Relaxed structures from a DFT study of the etch step *RuO3 + *O → RuO4(g) (the Ru is an adatom, and takes O from the terrace) on Ru(10-10) with 1.1 O per nm² on its terrace

They can include metastable forms and reference structures, such as a clean host or a free molecule. Learned potentials proposed many of the starting structures, and made any amorphous part.

A slab (O4Ru65), relaxed in r2SCAN+rVV10 with the first 32 atoms held:
69
Lattice="10.788 0 0 -5.394 8.5036 0 0 0 22.5" pbc="T T F"
Ru 0 1.063 6
Ru 2.697 1.063 6
Ru 5.394 1.063 6
Ru 8.091 1.063 6
Ru -2.697 5.315 6
Ru 0 5.315 6
Ru 2.697 5.315 6
Ru 5.394 5.315 6
Ru -1.349 3.189 6.779
Ru 1.349 3.189 6.779
Ru 4.046 3.189 6.779
Ru 6.743 3.189 6.779
Ru -4.045 7.441 6.779
Ru -1.348 7.441 6.779
Ru 1.349 7.441 6.779
Ru 4.046 7.441 6.779
Ru 1.349 1.063 8.336
Ru 4.045 1.063 8.336
Ru 6.743 1.063 8.336
Ru 9.44 1.063 8.336
Ru -1.349 5.315 8.336
Ru 1.349 5.315 8.336
Ru 4.046 5.315 8.336
Ru 6.743 5.315 8.336
Ru 0 3.189 9.114
Ru 2.697 3.189 9.114
Ru 5.394 3.189 9.114
Ru 8.091 3.189 9.114
Ru -2.697 7.441 9.114
Ru 0 7.441 9.114
Ru 2.697 7.441 9.114
Ru 5.394 7.441 9.114
Ru -0.005 1.065 10.706
Ru 2.697 1.068 10.697
Ru 5.393 1.066 10.694
Ru 8.098 1.061 10.707
Ru -2.688 5.319 10.716
Ru -0.024 5.314 10.684
Ru 2.696 5.31 10.68
Ru 5.415 5.317 10.659
Ru 4.068 3.189 11.429
Ru 6.745 3.179 11.444
Ru 1.328 7.443 11.449
Ru -1.347 7.454 11.445
Ru -1.345 3.213 11.48
Ru 1.329 3.184 11.458
Ru -4.056 7.434 11.465
Ru 4.056 7.455 11.457
Ru 4.036 5.304 12.925
Ru 1.32 1.024 13.018
Ru 4.048 1.066 12.987
Ru 6.747 1.07 13.025
Ru 9.461 1.134 13.006
Ru -1.339 5.32 13.037
Ru 1.382 5.324 12.958
Ru 6.702 5.28 12.99
Ru 8.053 3.2 13.704
Ru -2.797 7.45 13.745
Ru 0.057 3.232 13.822
Ru 2.686 3.164 13.796
Ru 5.408 3.238 13.833
Ru 2.646 7.445 13.762
Ru 5.422 7.392 13.818
Ru 0.085 7.457 13.764
O -1.356 6.501 14.719
Ru 2.76 5.29 15.101
O 4.133 3.575 15.226
O 3.973 6.91 15.183
O 1.402 3.737 15.258

A slab (O4Ru65), relaxed in r2SCAN+rVV10 with the first 32 atoms held:
69
Lattice="10.788 0 0 -5.394 8.5036 0 0 0 22.5" pbc="T T F"
Ru 0 1.063 6
Ru 2.697 1.063 6
Ru 5.394 1.063 6
Ru 8.091 1.063 6
Ru -2.697 5.315 6
Ru 0 5.315 6
Ru 2.697 5.315 6
Ru 5.394 5.315 6
Ru -1.349 3.189 6.779
Ru 1.349 3.189 6.779
Ru 4.046 3.189 6.779
Ru 6.743 3.189 6.779
Ru -4.045 7.441 6.779
Ru -1.348 7.441 6.779
Ru 1.349 7.441 6.779
Ru 4.046 7.441 6.779
Ru 1.349 1.063 8.336
Ru 4.045 1.063 8.336
Ru 6.743 1.063 8.336
Ru 9.44 1.063 8.336
Ru -1.349 5.315 8.336
Ru 1.349 5.315 8.336
Ru 4.046 5.315 8.336
Ru 6.743 5.315 8.336
Ru 0 3.189 9.114
Ru 2.697 3.189 9.114
Ru 5.394 3.189 9.114
Ru 8.091 3.189 9.114
Ru -2.697 7.441 9.114
Ru 0 7.441 9.114
Ru 2.697 7.441 9.114
Ru 5.394 7.441 9.114
Ru 0 1.064 10.706
Ru 2.703 1.064 10.701
Ru 5.396 1.06 10.695
Ru 8.095 1.057 10.706
Ru -2.69 5.316 10.716
Ru -0.018 5.326 10.683
Ru 2.701 5.322 10.682
Ru 5.417 5.312 10.662
Ru 1.329 3.189 11.449
Ru -1.342 7.441 11.44
Ru 4.072 7.443 11.435
Ru -1.345 3.21 11.496
Ru 4.057 3.175 11.46
Ru 6.738 3.181 11.452
Ru -4.043 7.442 11.451
Ru 1.341 7.443 11.473
Ru 4.038 5.327 12.924
Ru 4.063 1.016 12.99
Ru 1.342 1.057 13.022
Ru 6.72 1.093 13.022
Ru 9.437 1.078 12.997
Ru 1.372 5.273 12.982
Ru 6.704 5.288 12.984
Ru -1.334 5.353 13.039
Ru -0.004 3.18 13.708
Ru 8.06 3.196 13.684
Ru -2.775 7.463 13.742
Ru 2.672 3.187 13.773
Ru 5.374 3.221 13.82
Ru 5.459 7.392 13.819
Ru 2.662 7.464 13.805
Ru 0.133 7.411 13.851
O -1.413 6.458 14.748
Ru 2.8 5.333 15.116
O 3.978 3.695 15.228
O 4.178 7.018 15.188
O 1.511 6.905 15.327

A slab (O4Ru65, net moment 0.1 μB), relaxed in r2SCAN+rVV10 with the first 32 atoms held:
69
Lattice="10.788 0 0 -5.394 8.5036 0 0 0 22.5" pbc="T T F"
Ru 0 1.063 6
Ru 2.697 1.063 6
Ru 5.394 1.063 6
Ru 8.091 1.063 6
Ru -2.697 5.315 6
Ru 0 5.315 6
Ru 2.697 5.315 6
Ru 5.394 5.315 6
Ru -1.349 3.189 6.779
Ru 1.349 3.189 6.779
Ru 4.046 3.189 6.779
Ru 6.743 3.189 6.779
Ru -4.045 7.441 6.779
Ru -1.348 7.441 6.779
Ru 1.349 7.441 6.779
Ru 4.046 7.441 6.779
Ru 1.349 1.063 8.336
Ru 4.045 1.063 8.336
Ru 6.743 1.063 8.336
Ru 9.44 1.063 8.336
Ru -1.349 5.315 8.336
Ru 1.349 5.315 8.336
Ru 4.046 5.315 8.336
Ru 6.743 5.315 8.336
Ru 0 3.189 9.114
Ru 2.697 3.189 9.114
Ru 5.394 3.189 9.114
Ru 8.091 3.189 9.114
Ru -2.697 7.441 9.114
Ru 0 7.441 9.114
Ru 2.697 7.441 9.114
Ru 5.394 7.441 9.114
Ru -0.001 1.064 10.704
Ru 2.702 1.065 10.701
Ru 5.394 1.061 10.695
Ru 8.095 1.058 10.704
Ru -2.691 5.318 10.714
Ru -0.017 5.327 10.683
Ru 2.699 5.322 10.682
Ru 5.417 5.311 10.662
Ru 1.329 3.189 11.449
Ru -1.343 7.442 11.44
Ru 4.072 7.444 11.435
Ru -1.344 3.208 11.496
Ru 4.055 3.176 11.46
Ru 6.738 3.18 11.452
Ru -4.045 7.442 11.451
Ru 1.34 7.443 11.473
Ru 4.039 5.327 12.924
Ru 4.062 1.016 12.991
Ru 1.341 1.056 13.018
Ru 6.715 1.088 13.017
Ru 9.437 1.069 12.993
Ru 1.376 5.275 12.98
Ru 6.704 5.29 12.978
Ru -1.335 5.351 13.034
Ru -0.001 3.18 13.713
Ru 8.062 3.192 13.69
Ru -2.771 7.459 13.743
Ru 2.678 3.187 13.771
Ru 5.37 3.221 13.82
Ru 5.457 7.394 13.816
Ru 2.66 7.469 13.805
Ru 0.131 7.404 13.851
O -1.413 6.449 14.75
Ru 2.805 5.34 15.122
O 3.977 3.694 15.231
O 4.175 7.008 15.191
O 1.509 6.915 15.327

A slab (O4Ru65), relaxed in r2SCAN+rVV10 with the first 32 atoms held:
69
Lattice="10.788 0 0 -5.394 8.5036 0 0 0 22.5" pbc="T T F"
Ru 0 1.063 6
Ru 2.697 1.063 6
Ru 5.394 1.063 6
Ru 8.091 1.063 6
Ru -2.697 5.315 6
Ru 0 5.315 6
Ru 2.697 5.315 6
Ru 5.394 5.315 6
Ru -1.349 3.189 6.779
Ru 1.349 3.189 6.779
Ru 4.046 3.189 6.779
Ru 6.743 3.189 6.779
Ru -4.045 7.441 6.779
Ru -1.348 7.441 6.779
Ru 1.349 7.441 6.779
Ru 4.046 7.441 6.779
Ru 1.349 1.063 8.336
Ru 4.045 1.063 8.336
Ru 6.743 1.063 8.336
Ru 9.44 1.063 8.336
Ru -1.349 5.315 8.336
Ru 1.349 5.315 8.336
Ru 4.046 5.315 8.336
Ru 6.743 5.315 8.336
Ru 0 3.189 9.114
Ru 2.697 3.189 9.114
Ru 5.394 3.189 9.114
Ru 8.091 3.189 9.114
Ru -2.697 7.441 9.114
Ru 0 7.441 9.114
Ru 2.697 7.441 9.114
Ru 5.394 7.441 9.114
Ru 0.001 1.068 10.694
Ru 2.698 1.07 10.703
Ru 5.391 1.062 10.707
Ru 8.091 1.062 10.7
Ru -2.696 5.314 10.718
Ru -0.025 5.309 10.679
Ru 2.701 5.313 10.682
Ru 5.412 5.308 10.666
Ru -1.35 3.177 11.447
Ru 4.067 3.183 11.445
Ru 4.066 7.441 11.443
Ru 1.335 3.184 11.454
Ru 6.737 3.192 11.458
Ru -4.045 7.45 11.464
Ru -1.336 7.419 11.491
Ru 1.334 7.453 11.461
Ru 1.381 5.321 12.931
Ru 1.345 1.047 13.008
Ru 4.05 1.032 13.005
Ru 9.424 1.05 13.008
Ru 6.701 1.116 13.016
Ru -1.338 5.288 13.031
Ru 4.045 5.337 12.967
Ru 6.705 5.331 12.995
Ru 8.011 3.177 13.742
Ru -2.704 7.432 13.686
Ru 5.396 7.457 13.695
Ru 0.109 3.232 13.84
Ru 2.642 3.179 13.801
Ru 5.429 3.237 13.821
Ru 0.034 7.414 13.821
Ru 2.73 7.444 13.771
O -1.432 4.189 14.751
Ru 2.672 5.305 15.112
O 4.065 3.745 15.177
O 1.449 6.906 15.23
O 1.401 3.593 15.313

A slab (O4Ru65, net moment 0.6 μB), relaxed in r2SCAN+rVV10 with the first 32 atoms held:
69
Lattice="10.788 0 0 -5.394 8.5036 0 0 0 22.5" pbc="T T F"
Ru 0 1.063 6
Ru 2.697 1.063 6
Ru 5.394 1.063 6
Ru 8.091 1.063 6
Ru -2.697 5.315 6
Ru 0 5.315 6
Ru 2.697 5.315 6
Ru 5.394 5.315 6
Ru -1.349 3.189 6.779
Ru 1.349 3.189 6.779
Ru 4.046 3.189 6.779
Ru 6.743 3.189 6.779
Ru -4.045 7.441 6.779
Ru -1.348 7.441 6.779
Ru 1.349 7.441 6.779
Ru 4.046 7.441 6.779
Ru 1.349 1.063 8.336
Ru 4.045 1.063 8.336
Ru 6.743 1.063 8.336
Ru 9.44 1.063 8.336
Ru -1.349 5.315 8.336
Ru 1.349 5.315 8.336
Ru 4.046 5.315 8.336
Ru 6.743 5.315 8.336
Ru 0 3.189 9.114
Ru 2.697 3.189 9.114
Ru 5.394 3.189 9.114
Ru 8.091 3.189 9.114
Ru -2.697 7.441 9.114
Ru 0 7.441 9.114
Ru 2.697 7.441 9.114
Ru 5.394 7.441 9.114
Ru 0.001 1.068 10.693
Ru 2.698 1.07 10.702
Ru 5.391 1.061 10.706
Ru 8.09 1.062 10.7
Ru -2.695 5.313 10.717
Ru -0.024 5.309 10.68
Ru 2.7 5.313 10.681
Ru 5.413 5.308 10.665
Ru -1.35 3.177 11.447
Ru 4.067 3.185 11.444
Ru 4.064 7.442 11.443
Ru 1.335 3.185 11.454
Ru 6.737 3.191 11.455
Ru -4.045 7.45 11.463
Ru -1.336 7.421 11.489
Ru 1.336 7.452 11.461
Ru 1.384 5.32 12.932
Ru 4.053 1.041 13.001
Ru 1.34 1.051 13.003
Ru 6.7 1.115 13.013
Ru 9.425 1.054 13.007
Ru -1.338 5.29 13.029
Ru 4.045 5.338 12.964
Ru 6.705 5.329 12.988
Ru 8.011 3.181 13.742
Ru -2.701 7.438 13.691
Ru 5.393 7.456 13.7
Ru 0.108 3.233 13.839
Ru 2.643 3.172 13.803
Ru 5.426 3.241 13.82
Ru 0.035 7.408 13.825
Ru 2.73 7.445 13.771
O -1.431 4.192 14.75
Ru 2.674 5.303 15.116
O 4.059 3.741 15.183
O 1.458 6.912 15.235
O 1.401 3.601 15.313

A slab (O4Ru65, net moment 0.3 μB), relaxed in r2SCAN+rVV10 with the first 32 atoms held:
69
Lattice="10.788 0 0 -5.394 8.5036 0 0 0 22.5" pbc="T T F"
Ru 0 1.063 6
Ru 2.697 1.063 6
Ru 5.394 1.063 6
Ru 8.091 1.063 6
Ru -2.697 5.315 6
Ru 0 5.315 6
Ru 2.697 5.315 6
Ru 5.394 5.315 6
Ru -1.349 3.189 6.779
Ru 1.349 3.189 6.779
Ru 4.046 3.189 6.779
Ru 6.743 3.189 6.779
Ru -4.045 7.441 6.779
Ru -1.348 7.441 6.779
Ru 1.349 7.441 6.779
Ru 4.046 7.441 6.779
Ru 1.349 1.063 8.336
Ru 4.045 1.063 8.336
Ru 6.743 1.063 8.336
Ru 9.44 1.063 8.336
Ru -1.349 5.315 8.336
Ru 1.349 5.315 8.336
Ru 4.046 5.315 8.336
Ru 6.743 5.315 8.336
Ru 0 3.189 9.114
Ru 2.697 3.189 9.114
Ru 5.394 3.189 9.114
Ru 8.091 3.189 9.114
Ru -2.697 7.441 9.114
Ru 0 7.441 9.114
Ru 2.697 7.441 9.114
Ru 5.394 7.441 9.114
Ru -0.005 1.066 10.705
Ru 2.697 1.068 10.698
Ru 5.393 1.065 10.694
Ru 8.097 1.062 10.707
Ru -2.69 5.32 10.715
Ru -0.024 5.313 10.685
Ru 2.695 5.31 10.679
Ru 5.415 5.317 10.661
Ru 4.067 3.189 11.431
Ru 6.745 3.179 11.444
Ru 1.329 7.443 11.45
Ru -1.347 7.454 11.444
Ru -1.345 3.212 11.48
Ru 1.33 3.185 11.457
Ru -4.055 7.436 11.463
Ru 4.054 7.454 11.457
Ru 4.036 5.304 12.925
Ru 1.319 1.027 13.015
Ru 4.048 1.064 12.987
Ru 6.745 1.067 13.022
Ru 9.463 1.125 13.003
Ru -1.34 5.322 13.034
Ru 1.384 5.324 12.957
Ru 6.702 5.284 12.985
Ru 8.058 3.197 13.706
Ru -2.792 7.447 13.745
Ru 0.056 3.233 13.823
Ru 2.689 3.162 13.794
Ru 5.402 3.235 13.828
Ru 2.647 7.446 13.764
Ru 5.417 7.391 13.821
Ru 0.08 7.454 13.764
O -1.354 6.489 14.724
Ru 2.762 5.285 15.106
O 4.13 3.588 15.23
O 3.97 6.911 15.189
O 1.405 3.732 15.259

A slab (O4Ru65, net moment 0.4 μB), relaxed in r2SCAN+rVV10 with the first 32 atoms held:
69
Lattice="10.788 0 0 -5.394 8.5036 0 0 0 22.5" pbc="T T F"
Ru 0 1.063 6
Ru 2.697 1.063 6
Ru 5.394 1.063 6
Ru 8.091 1.063 6
Ru -2.697 5.315 6
Ru 0 5.315 6
Ru 2.697 5.315 6
Ru 5.394 5.315 6
Ru -1.349 3.189 6.779
Ru 1.349 3.189 6.779
Ru 4.046 3.189 6.779
Ru 6.743 3.189 6.779
Ru -4.045 7.441 6.779
Ru -1.348 7.441 6.779
Ru 1.349 7.441 6.779
Ru 4.046 7.441 6.779
Ru 1.349 1.063 8.336
Ru 4.045 1.063 8.336
Ru 6.743 1.063 8.336
Ru 9.44 1.063 8.336
Ru -1.349 5.315 8.336
Ru 1.349 5.315 8.336
Ru 4.046 5.315 8.336
Ru 6.743 5.315 8.336
Ru 0 3.189 9.114
Ru 2.697 3.189 9.114
Ru 5.394 3.189 9.114
Ru 8.091 3.189 9.114
Ru -2.697 7.441 9.114
Ru 0 7.441 9.114
Ru 2.697 7.441 9.114
Ru 5.394 7.441 9.114
Ru 0 1.062 10.702
Ru 2.697 1.067 10.707
Ru 5.394 1.063 10.702
Ru 8.091 1.06 10.707
Ru -2.696 5.315 10.698
Ru -0.021 5.314 10.672
Ru 2.698 5.315 10.681
Ru 5.415 5.314 10.672
Ru -1.343 3.19 11.464
Ru 1.329 3.181 11.453
Ru 4.066 3.181 11.453
Ru 6.737 3.19 11.463
Ru -4.05 7.44 11.463
Ru -1.344 7.44 11.463
Ru 1.329 7.449 11.454
Ru 4.065 7.449 11.452
Ru 1.374 5.314 12.922
Ru 4.022 5.315 12.922
Ru 1.325 1.025 13.007
Ru 4.069 1.024 13.007
Ru 6.719 1.102 13.007
Ru 9.463 1.101 13.006
Ru -1.347 5.316 13.004
Ru 6.742 5.315 13.004
Ru 8.092 3.19 13.697
Ru -2.699 7.44 13.697
Ru 2.697 3.166 13.796
Ru 0.018 3.255 13.811
Ru 5.377 3.256 13.812
Ru 0.02 7.373 13.812
Ru 5.382 7.371 13.815
Ru 2.693 7.463 13.795
Ru 2.698 5.315 15.127
O 1.353 3.749 15.233
O 4.044 3.75 15.232
O 1.352 6.88 15.236
O 4.046 6.88 15.229

A slab (O4Ru65, net moment 0.4 μB), relaxed in r2SCAN+rVV10 with the first 32 atoms held:
69
Lattice="10.788 0 0 -5.394 8.5036 0 0 0 22.5" pbc="T T F"
Ru 0 1.063 6
Ru 2.697 1.063 6
Ru 5.394 1.063 6
Ru 8.091 1.063 6
Ru -2.697 5.315 6
Ru 0 5.315 6
Ru 2.697 5.315 6
Ru 5.394 5.315 6
Ru -1.349 3.189 6.779
Ru 1.349 3.189 6.779
Ru 4.046 3.189 6.779
Ru 6.743 3.189 6.779
Ru -4.045 7.441 6.779
Ru -1.348 7.441 6.779
Ru 1.349 7.441 6.779
Ru 4.046 7.441 6.779
Ru 1.349 1.063 8.336
Ru 4.045 1.063 8.336
Ru 6.743 1.063 8.336
Ru 9.44 1.063 8.336
Ru -1.349 5.315 8.336
Ru 1.349 5.315 8.336
Ru 4.046 5.315 8.336
Ru 6.743 5.315 8.336
Ru 0 3.189 9.114
Ru 2.697 3.189 9.114
Ru 5.394 3.189 9.114
Ru 8.091 3.189 9.114
Ru -2.697 7.441 9.114
Ru 0 7.441 9.114
Ru 2.697 7.441 9.114
Ru 5.394 7.441 9.114
Ru 0 1.063 10.702
Ru 2.697 1.066 10.707
Ru 5.394 1.063 10.702
Ru 8.091 1.06 10.707
Ru -2.697 5.315 10.698
Ru -0.021 5.315 10.672
Ru 2.697 5.315 10.68
Ru 5.415 5.315 10.672
Ru -1.343 3.19 11.463
Ru 1.329 3.18 11.453
Ru 4.065 3.18 11.454
Ru 6.737 3.19 11.463
Ru -4.051 7.44 11.463
Ru -1.343 7.44 11.463
Ru 1.329 7.449 11.453
Ru 4.065 7.449 11.453
Ru 1.372 5.315 12.922
Ru 4.021 5.315 12.922
Ru 1.326 1.025 13.007
Ru 4.069 1.024 13.007
Ru 6.72 1.103 13.007
Ru 9.463 1.102 13.007
Ru -1.349 5.315 13.004
Ru 6.743 5.314 13.004
Ru 8.093 3.189 13.697
Ru -2.697 7.44 13.697
Ru 2.699 3.167 13.795
Ru 0.015 3.256 13.813
Ru 5.375 3.256 13.812
Ru 0.017 7.374 13.812
Ru 5.377 7.374 13.812
Ru 2.697 7.462 13.796
Ru 2.696 5.315 15.127
O 1.35 3.749 15.23
O 4.042 3.749 15.234
O 1.351 6.881 15.233
O 4.042 6.881 15.232
